[ωB97X-D3(BJ)] gas-phase ligand-exchange reaction SiH3I + AlH3 → SiH4 + AlH2I: singlet TS entropy relative to isolated reactants (T = 298 K, p = 1 bar) = -130.3 J/(mol K), ZPE contribution to ΔH‡ relative to the separated reactants on the singlet surface = 10.2 kJ mol⁻¹
[ωB97X-D3(BJ)] gas-phase abstraction by NH2 from Ir(N,N'-dimethylacetamidinate)(CO)2, giving Ir(CH3NC(CH2)NCH3)(CO)2 + NH3, Me-amd: N,N'-dimethylacetamidinate: activation entropy at 298 K and 1 bar relative to the separated reactants on the doublet surface = -143.1 J/(mol K), zero-point vibrational energy contribution to the enthalpy of activation from separated reactants along the doublet path = -1.7 kJ mol⁻¹